Rh3Li2 (R-3m) by MACE-MPA-0 (machine-learned potential) => lowest optical phonon at the zone centre (negative if imaginary) 63.69 cm⁻¹
W5MoN6 (P3m1) by DFT (PBEsol) => lowest optical phonon at the zone centre (negative if imaginary) 32.79 cm⁻¹
In2Al3NP4 (R3m) by PET-MAD-S 1.6 (machine-learned potential) => lowest optical phonon at the zone centre (negative if imaginary) 40.79 cm⁻¹
LaRuAl (C2/m) by MACE-MPA-0 (machine-learned potential) => lowest optical phonon at the zone centre (negative if imaginary) 70.45 cm⁻¹
ScZrTaO6 (P4_2nm) by MACE-MPA-0 (machine-learned potential) => lowest optical phonon at the zone centre (negative if imaginary) 58.18 cm⁻¹
MnCu14Ge (P4/mmm) by DFT (PBEsol) => lowest optical phonon at the zone centre (negative if imaginary) 98.28 cm⁻¹
V2CSb (P6_3/mmc) by HSE06 hybrid DFT => lowest optical phonon at the zone centre (negative if imaginary) 65.45 cm⁻¹
beta-silicon carbide, +1% (111) biaxial strain by DFT (PBEsol) => lowest optical phonon at the zone centre (negative if imaginary) 768.7 cm⁻¹, mean electronic relative permittivity 7.093, long-wavelength refractive index (mean over directions) 2.663, birefringence (extraordinary less ordinary index) -0.018; vs lab value: unstrained SiC (3C, F-43m): electronic permittivity 6.5; unstrained SiC (cubic, F-43m): refractive index 2.65 (at 589 nm); unstrained SiC (phase not stated): size of the birefringence 0.043 (single crystal, at 589 nm)